DFT results

[ωB97M-V/SMD//B3LYP-D4] second transition state of the HF wet etch step cutting the Ge-N bond of GeF3-NH2, a cluster standing in for the oxidised surface of germanium nitride, 3 further explicit waters, etchant at 1 mol/L, associative path; at this point: 2 H transfers: Ge(central)–N(leaving) Wiberg index = 0.80, charge of the central Ge in Knizia's intrinsic atomic orbital scheme = 1.87 e, q_IAO(leaving N) = -0.94 e
[ωB97M-V/SMD//B3LYP-D4] fourth intermediate in the aqueous cleavage of the Ge-N bond of GeF3-NH2 (a cluster model of the oxidised surface of a nitride of Ge) by H2O2 (keeping its O-O bond), 3 further explicit waters, etchant at 1 mol/L, associative path; at this point: adduct: Ge(central)–N(leaving) Wiberg index = 0.49, charge of the central Ge in Knizia's intrinsic atomic orbital scheme = 1.79 e, q_IAO(leaving N) = -0.74 e
[ωB97M-V/SMD//B3LYP-D4] second intermediate in the aqueous cleavage of the Ge-N bond of GeF3-NHGe(OH)3 (a cluster model of the oxidised surface of a nitride of Ge) by OH⁻, 3 further explicit waters, etchant at 1 mol/L, associative path; at this point: adduct: Ge(central)–N(leaving) Wiberg index = 0.77, charge of the central Ge in Knizia's intrinsic atomic orbital scheme = 1.81 e, q_IAO(leaving N) = -1.08 e, Ge-O WBO (newly formed bond) = 0.72